Calculated properties

tetragonal Sr2Zn3InAl4 (P-4m2), V_Al⁰ (site 2 of 3), calculated in a cell of 30 atoms / r2SCAN+SOC / average DOS within approximately ±0.4 eV of the Fermi level: 0.353 states/eV per atom
trigonal Ti3TaAl2C2 (P3m1), B_C (next to 6 Ti), x_B = 25% / DFT (PBEsol) / average DOS within approximately ±0.4 eV of the Fermi level: 0.481 states/eV per atom
TiTaGe (I4/mmm) / HISS / average DOS within approximately ±0.4 eV of the Fermi level: 0.389 states/eV per atom
hexagonal BaAu3Ga2 (P6/mmm), V_Ba⁰, calculated in a cell of 36 atoms / DFT (r2SCAN) / average DOS within approximately ±0.4 eV of the Fermi level: 0.398 states/eV per atom
Ti2HfNb2C5 (R3m), neutral Hf vacancy, 40-atom cell / OFR2 / average DOS within approximately ±0.4 eV of the Fermi level: 0.282 states/eV per atom
cubic Ra2ScPtO6 (Fm-3m), N_O, on 1 of 24 sublattice sites / OFR2 / average DOS within approximately ±0.4 eV of the Fermi level: 0.532 states/eV per atom
monoclinic Na2MgIrO4 (P2/m), Cl_O (6-fold site), on 1 of 16 sublattice sites / hybrid DFT (HSE06) / average DOS within approximately ±0.4 eV of the Fermi level: 0.006 states/eV per atom / net magnetic moment of the simulation cell (spin only): 3 Bohr magnetons / largest local spin magnetic moment μ_spin: 0.601 Bohr magnetons
tetragonal ThIrSi3 (I4mm), Ga_Si (5-fold site), -2% biaxial strain in the (001) plane (indexed on the ordered cell), 16.7% Ga doping / DFT (PBEsol) / average DOS within approximately ±0.4 eV of the Fermi level: 0.402 states/eV per atom
monoclinic Sc2Ge3Te6 (Cm), As_Te (site 3 of 6), on 1 of 18 sublattice sites / N12 / average DOS within approximately ±0.4 eV of the Fermi level: 0.204 states/eV per atom
KBaMo6Te6 (P-6) / DFT (r2SCAN) (remark: doubtful) / average DOS within approximately ±0.4 eV of the Fermi level: 0.271 states/eV per atom
In4Al2N5As (Cm), neutral In vacancy (site 1 of 4), 36-atom cell / optB88-vdW / average DOS within approximately ±0.4 eV of the Fermi level: 0.197 states/eV per atom
Si4C3Sn (R3m), neutral Sn vacancy, 32-atom cell / MVS / average DOS within approximately ±0.4 eV of the Fermi level: 0.174 states/eV per atom